First-principles data

We ran optB88-vdW on In replacing Mg in MgRh2Al in P4/mmm (1-in-8 replacement) and found that its mean density of states in a window of roughly ±0.4 eV centred on EF is 0.285 states/eV per atom.

When the (001) facet of CrB-type strontium monogermanide in Cmcm (10.3 Å slab) is calculated with r2SCAN, the surface energy is 0.63 J/m2.

When Ca2Ag in Pnma is calculated with OFR2, the calculated energy band gap is 0.00 eV.

When neutral C in an interstitial position in LaZnAl in C2/m (24-atom simulation cell, with respect to the elemental phases) is calculated with TM (remark: doubtful: it includes the strain energy of another functional's geometry), the defect formation energy is 0.91 eV.

When the (001) surface of CoGeTe in Pbca (5.5 Å film) is calculated with HSE06, the calculated energy band gap is 0.60 eV. As measured, bulk CoGeTe (orthorhombic, Pbca) has a band gap of 0.6 eV (approximate).

When silicon(IV) sulfide in P21/c is calculated with LDA, the bulk modulus B0 is 22 GPa.

We ran PBEsol on the (100) facet of BaYNO in Pca21 (10.7 Å slab) and found that its surface energy is 0.84 J/m2.

When the (101) facet of Cu2PSe4 in I-42m (4.8 Å slab) is calculated with r2SCAN, the surface energy is 0.24 J/m2.